First-principles data

compound, symmetry, case, method, remark, result
ZrTa2Si2, #127, -, MACE-MPA-0 (machine-learned potential), -, polycrystalline shear modulus in the Voigt-Reuss-Hill approximation 110.0 GPa; Hill-averaged Young's modulus 269.4 GPa; C11 291.9 GPa; C12 68.53 GPa; C13 116.3 GPa; C33 287.1 GPa
Au4Pd4Ge, #139, -, MACE-MPA-0 (machine-learned potential), -, polycrystalline shear modulus in the Voigt-Reuss-Hill approximation 26.99 GPa; Hill-averaged Young's modulus 75.70 GPa; C11 210.6 GPa; C12 90.15 GPa; C13 108.8 GPa; C33 142.4 GPa
Ba4BiTe2I, #139, -, LDA, -, polycrystalline shear modulus in the Voigt-Reuss-Hill approximation 17.23 GPa; Hill-averaged Young's modulus 44.14 GPa; C11 89.07 GPa; C12 7.21 GPa; C13 7.68 GPa
SrCaNI, #187, -, PET-OMat-S (machine-learned potential), -, "polycrystalline shear modulus in the Voigt-Reuss-Hill approximation 26.98 GPa; Hill-averaged Young's modulus 67.49 GPa; total energy with respect to the R-3m structure -2.26 meV per atom; ν_VRH 0.251; polycrystalline longitudinal elastic wave velocity vl 4.285 km/s; speed of sound (shear waves, polycrystal) 2.472 km/s"
BaScAuTe3, #63, -, PET-OMat-S+D3(BJ) (machine-learned potential), -, "polycrystalline shear modulus in the Voigt-Reuss-Hill approximation 16.32 GPa; Hill-averaged Young's modulus 43.39 GPa; ν_VRH 0.329; polycrystalline longitudinal elastic wave velocity vl 2.986 km/s; speed of sound (shear waves, polycrystal) 1.507 km/s; θD from the mean sound velocity 163.1 K"
HgZn7S7Se, #156, -, Stillinger-Weber (force field), -, polycrystalline shear modulus in the Voigt-Reuss-Hill approximation 22.42 GPa; Hill-averaged Young's modulus 61.27 GPa; C11 101.3 GPa; C12 58.65 GPa; C13 62.83 GPa; C33 120.8 GPa
BeHgCuSe3, #44, -, PET-OMat-S (machine-learned potential), -, "polycrystalline shear modulus in the Voigt-Reuss-Hill approximation 20.35 GPa; Hill-averaged Young's modulus 54.74 GPa; ν_VRH 0.345; polycrystalline longitudinal elastic wave velocity vl 3.683 km/s; speed of sound (shear waves, polycrystal) 1.792 km/s; θD from the mean sound velocity 213.1 K"
Sr4Pd2Au, #160, R3m order with 75% unlike pairs, PET-OMat-S (machine-learned potential), -, polycrystalline shear modulus in the Voigt-Reuss-Hill approximation 13.90 GPa; Hill-averaged Young's modulus 36.33 GPa; frequency of the highest optical mode at Γ in the computed cell 129.3 cm⁻¹; total energy with respect to the R-3m configuration with 100% unlike-atom pairs -2.728 meV per atom; ν_VRH 0.307; polycrystalline longitudinal elastic wave velocity vl 2.933 km/s
Mg4Ta2O9, #143, -, SevenNet-l3i5 (machine-learned potential), -, "polycrystalline shear modulus in the Voigt-Reuss-Hill approximation 40.28 GPa; Hill-averaged Young's modulus 103.0 GPa; total energy with respect to the P-3c1 configuration with 50% unlike-atom pairs 262.6 meV per atom; ν_VRH 0.279; polycrystalline longitudinal elastic wave velocity vl 4.742 km/s; speed of sound (shear waves, polycrystal) 2.625 km/s"
Cs2NaInF6, #225, -, PBEsol, -, polycrystalline shear modulus in the Voigt-Reuss-Hill approximation 20.17 GPa; Hill-averaged Young's modulus 51.34 GPa; C11 62.11 GPa; C12 25.37 GPa; C44 21.48 GPa
Cs2SnBr4I2, #139, on the lattice of Cs2SnCl4I2, PET-MAD-S 1.6+D3(BJ) (machine-learned potential), -, polycrystalline shear modulus in the Voigt-Reuss-Hill approximation 7.63 GPa; Hill-averaged Young's modulus 20.60 GPa; C11 30.85 GPa; C12 14.01 GPa; C13 24.18 GPa; C33 29.88 GPa
LiNbRhTl, #216, -, MACE-MPA-0 (machine-learned potential), -, polycrystalline shear modulus in the Voigt-Reuss-Hill approximation 65.32 GPa; Hill-averaged Young's modulus 172.2 GPa; C11 215.7 GPa; C12 128.2 GPa; C44 85.50 GPa; ν_VRH 0.318
TaNi2B4, #71, -, SevenNet-0 (machine-learned potential), -, "polycrystalline shear modulus in the Voigt-Reuss-Hill approximation 58.72 GPa; Hill-averaged Young's modulus 163.1 GPa; ν_VRH 0.389; polycrystalline longitudinal elastic wave velocity vl 5.944 km/s; speed of sound (shear waves, polycrystal) 2.534 km/s; θD from the mean sound velocity 412.1 K"
FeCo2Ga, #123, -, SevenNet-0 (machine-learned potential), -, polycrystalline shear modulus in the Voigt-Reuss-Hill approximation 61.68 GPa; Hill-averaged Young's modulus 162.0 GPa; C11 239.0 GPa; C12 59.15 GPa; C13 131.9 GPa; C33 182.6 GPa
WAs, #129, on the lattice of WSi, PBEsol, "doubtful: differences from other cells or methods may come from unequal k-meshes, smearings or other settings", polycrystalline shear modulus in the Voigt-Reuss-Hill approximation 169.4 GPa; Hill-averaged Young's modulus 434.9 GPa; C11 528.3 GPa; C12 272.2 GPa; C13 220.2 GPa; C33 531.5 GPa
Y2PdGe, #11, -, MACE-MPA-0 (machine-learned potential), -, "polycrystalline shear modulus in the Voigt-Reuss-Hill approximation 30.70 GPa; Hill-averaged Young's modulus 81.05 GPa; ν_VRH 0.320; polycrystalline longitudinal elastic wave velocity vl 4.247 km/s; speed of sound (shear waves, polycrystal) 2.184 km/s; θD from the mean sound velocity 256.0 K"
Zr2MnNi2, #71, -, MACE-MPA-0 (machine-learned potential), -, "polycrystalline shear modulus in the Voigt-Reuss-Hill approximation 30.93 GPa; Hill-averaged Young's modulus 86.16 GPa; ν_VRH 0.393; polycrystalline longitudinal elastic wave velocity vl 4.894 km/s; speed of sound (shear waves, polycrystal) 2.057 km/s; θD from the mean sound velocity 274.2 K"
Ca3Cu2Zn2P4, #164, -, PBEsol, -, polycrystalline shear modulus in the Voigt-Reuss-Hill approximation 50.65 GPa; Hill-averaged Young's modulus 125.0 GPa; C11 178.7 GPa; C12 48.50 GPa; C13 39.99 GPa; C33 110.9 GPa
Al5P2As2Sb, #5, -, GFN1-xTB (tight binding), -, "polycrystalline shear modulus in the Voigt-Reuss-Hill approximation 30.86 GPa; Hill-averaged Young's modulus 80.75 GPa; ν_VRH 0.308; calculated Vickers hardness (empirical relation) 4.660 GPa; polycrystalline longitudinal elastic wave velocity vl 5.614 km/s; speed of sound (shear waves, polycrystal) 2.955 km/s"
TaAu, #123, -, PET-OMat-S (machine-learned potential), -, polycrystalline shear modulus in the Voigt-Reuss-Hill approximation 71.46 GPa; Hill-averaged Young's modulus 190.8 GPa; C11 268.1 GPa; C12 140.0 GPa; C13 159.3 GPa; C33 280.3 GPa
Zr2FeRh, #225, -, MACE-MPA-0 (machine-learned potential), -, "polycrystalline shear modulus in the Voigt-Reuss-Hill approximation 39.42 GPa; Hill-averaged Young's modulus 108.5 GPa; total energy with respect to the Cmmm structure 38.32 meV per atom; ν_VRH 0.376; polycrystalline longitudinal elastic wave velocity vl 4.923 km/s; speed of sound (shear waves, polycrystal) 2.195 km/s"
LaAuO3, Ama2, -, SevenNet-l3i5 (machine-learned potential), -, "polycrystalline shear modulus in the Voigt-Reuss-Hill approximation 39.86 GPa; Hill-averaged Young's modulus 105.0 GPa; ν_VRH 0.317; polycrystalline longitudinal elastic wave velocity vl 4.262 km/s; speed of sound (shear waves, polycrystal) 2.205 km/s; θD from the mean sound velocity 294.4 K"
Nb5MoCo4, P4/mmm, -, MACE-MPA-0 (machine-learned potential), -, polycrystalline shear modulus in the Voigt-Reuss-Hill approximation 38.79 GPa; Hill-averaged Young's modulus 109.3 GPa; C11 272.9 GPa; C12 237.3 GPa; C13 148.2 GPa; C33 236.4 GPa
HfTiAsSb, #156, P3m1 order with 38% unlike pairs, PET-OMAD-S (machine-learned potential), -, polycrystalline shear modulus in the Voigt-Reuss-Hill approximation 53.85 GPa; Hill-averaged Young's modulus 139.2 GPa; frequency of the highest optical mode at Γ in the computed cell 291.6 cm⁻¹; total energy with respect to the P63mc-ordered phase -116.9 meV per atom; ν_VRH 0.292; polycrystalline longitudinal elastic wave velocity vl 4.563 km/s
Ru3Cd7, #229, -, SevenNet-0 (machine-learned potential), -, polycrystalline shear modulus in the Voigt-Reuss-Hill approximation 19.77 GPa; Hill-averaged Young's modulus 54.09 GPa; C11 113.2 GPa; C12 45.86 GPa; C44 13.63 GPa; ν_VRH 0.368
YScZnIn, #215, -, PET-MAD-S 1.6 (machine-learned potential), -, polycrystalline shear modulus in the Voigt-Reuss-Hill approximation 29.34 GPa; Hill-averaged Young's modulus 76.53 GPa; frequency of the highest optical mode at Γ in the computed cell 216.6 cm⁻¹; total energy with respect to the F-43m-ordered phase -12.68 meV per atom; ν_VRH 0.304; polycrystalline longitudinal elastic wave velocity vl 4.242 km/s
AuTaNbSb3, #24, -, PET-OMat-S (machine-learned potential), -, "polycrystalline shear modulus in the Voigt-Reuss-Hill approximation 57.92 GPa; Hill-averaged Young's modulus 149.6 GPa; ν_VRH 0.291; polycrystalline longitudinal elastic wave velocity vl 4.257 km/s; speed of sound (shear waves, polycrystal) 2.311 km/s; θD from the mean sound velocity 276.8 K"
Rb2KCu3Bi2, #166, -, MACE-MPA-0 (machine-learned potential), -, polycrystalline shear modulus in the Voigt-Reuss-Hill approximation 6.28 GPa; Hill-averaged Young's modulus 17.00 GPa; C11 30.17 GPa; C12 13.07 GPa; C13 13.56 GPa; C33 34.26 GPa
In3Al2N2As3, Imm2, -, PET-MAD-S 1.6+D3(BJ) (machine-learned potential), -, "polycrystalline shear modulus in the Voigt-Reuss-Hill approximation 39.92 GPa; Hill-averaged Young's modulus 104.4 GPa; ν_VRH 0.308; calculated Vickers hardness (empirical relation) 6.028 GPa; polycrystalline longitudinal elastic wave velocity vl 5.157 km/s; speed of sound (shear waves, polycrystal) 2.718 km/s"
HfSTe, #216, -, SevenNet-0 (machine-learned potential), -, polycrystalline shear modulus in the Voigt-Reuss-Hill approximation 12.25 GPa; Hill-averaged Young's modulus 32.26 GPa; C11 42.75 GPa; C12 22.49 GPa; C44 13.92 GPa; ν_VRH 0.316
Sc2Ti2O7, #227, -, CHGNet 0.3.0 (machine-learned potential), -, polycrystalline shear modulus in the Voigt-Reuss-Hill approximation 67.51 GPa; Hill-averaged Young's modulus 179.9 GPa; C11 322.2 GPa; C12 106.8 GPa; C44 48.92 GPa; ν_VRH 0.332
Pd2PtCo5, Cmmm, -, EAM (force field), -, "polycrystalline shear modulus in the Voigt-Reuss-Hill approximation 60.82 GPa; Hill-averaged Young's modulus 165.8 GPa; ν_VRH 0.363; polycrystalline longitudinal elastic wave velocity vl 4.947 km/s; speed of sound (shear waves, polycrystal) 2.292 km/s; θD from the mean sound velocity 330.3 K"